DFT results

| Compound | System | Theory | Remark | Result |
|---|---|---|---|---|
| H:Si(100)-2×1 with both atoms of every dimer singly terminated | reaction Si-H* + AlMe2Cl → Si-AlMeCl* + CH4 (ligand exchange on a hydrogen-ended surface), 1.18 nm² cell | rev-vdW-DF2//r2SCAN+rVV10 | not checked against measurements | adsorption energy E$_{ads}$ of the reactant (negative = exothermic) -0.59 eV; overall reaction energy ΔE (isolated reactants → isolated products) -0.68 eV; net energy change for adsorption plus surface reaction, starting from separated reactants and excluding product desorption -0.85 eV; ΔE for desorption of the volatile product 0.17 eV |
| OH-covered SiO$_2$ (101) surface (α-cristobalite model) with 4.9 (Si-O)3Si-OH groups per nm² | etch step (*O)3SiF + HCl(g) → (*O)2SiClF + *OH (HCl breaking the Si-O back bond), 1.63 nm² cell | r2SCAN+rVV10 | not checked against measurements | E$_{ads}$ before reaction (negative = bound) -0.49 eV; reaction energy with the separated reactants as the zero of energy 0.76 eV; reaction energy from the separated reactants to the product, at the best site found 0.08 eV |